First-principles data

With DFT (PBEsol), we obtain for V2CrTa3C6 (space group C2/m, monoclinic) (+2.4% biaxial strain in the (100) plane, other dimensions held) (remark: doubtful) an energy difference ΔE with respect to the unstrained lattice of 25.70 meV atom⁻¹.
With MACE-MPA-0+D3(BJ) (machine-learned potential), we obtain for LaLuO3 (space group C2/m, monoclinic) (+2% uniaxial strain along [100], other dimensions held) an energy difference ΔE with respect to the unstrained lattice of 3.465 meV atom⁻¹ and an applied uniaxial stress (σ > 0 for tension) of 3.713 GPa.
Calculations on Ba2ZrTiO6 (space group Fm-3m) (+1.6% biaxial strain in the (110) plane, other dimensions held) with LDA+U+SOC yield an energy difference ΔE with respect to the unstrained lattice of 8.987 meV atom⁻¹ and a mean in-plane stress σ∥ (positive = tensile) of 6.520 GPa.
With GFN1-xTB (tight binding), we obtain for Ge7Sn (space group P3m1, trigonal) (+3% biaxial strain in the (0001) plane) an energy difference ΔE with respect to the unstrained lattice of 15.41 meV atom⁻¹ and a mean in-plane stress σ∥ (positive = tensile) of 3.191 GPa.
With PET-OMAD-S (machine-learned potential), we obtain for Ge2N2O (space group Cmc21) (+2% biaxial strain in the (001) plane) an energy difference ΔE with respect to the unstrained lattice of 6.148 meV atom⁻¹ and a mean in-plane stress σ∥ (positive = tensile) of 4.071 GPa.
With DFT (PBE), we obtain for Si5CGe4 (space group I-4m2) (+2% biaxial strain in the (001) plane) an energy difference ΔE with respect to the unstrained lattice of 7.465 meV atom⁻¹ and a mean in-plane stress σ∥ (positive = tensile) of 3.072 GPa.
With MACE-MPA-0 (machine-learned potential), we obtain for Sn2Si3C4Ge (space group R3m, rhombohedral) (+1% biaxial strain in the (0001) plane) an energy difference ΔE with respect to the unstrained lattice of 2.001 meV atom⁻¹ and a mean in-plane stress σ∥ (positive = tensile) of 2.143 GPa.
With PBE+D3, we obtain for InGaSSe (space group R3m) (+1.6% biaxial strain in the (0001) plane, other dimensions held) an energy difference ΔE with respect to the unstrained lattice of 4.249 meV atom⁻¹ and a mean in-plane stress σ∥ (positive = tensile) of 1.585 GPa.